Calculated properties

Task: estimate the TPSS result for NaYSeS (No. 8).
Answer: calculated bandgap 2.14 eV